Simulation summary

Q: What does r²SCAN give for a Ga atom (bonded to 4 O; 3.99 Å from the defect) at an O vacancy holding two H (charge +2; as one H on metal and a hydroxyl; the missing O was bonded to 3 In and 1 Ga; nearest metals Ga at 1.9 Å, In at 2.3 Å, In at 2.4 Å, In at 2.6 Å and In at 3.5 Å) in low-density a-InGaZnO4 (ρ = 5.53 g/cm³) (remark: not checked against measurements; a learned potential made the glass; includes a lasting rearrangement of the glass; without the cell's charged background, about 0.2 eV higher per unit of positive charge; with the core hole its sign may differ)?
A: The initial-state chemical shift of the Ga 1s binding energy from its mean in the defect-free film is 0.07 eV and the ΔEB(Ga 1s, initial state) with respect to the same site in the defect-free cell is 0.12 eV.